Simulation summary

Compound  Space group  System  Method  Density of states within about 0.2 eV of the Fermi level [states/eV per atom]
Mo6C5  C2/m  (110) surface, 8.8 Å film  DFT (PBEsol)  0.468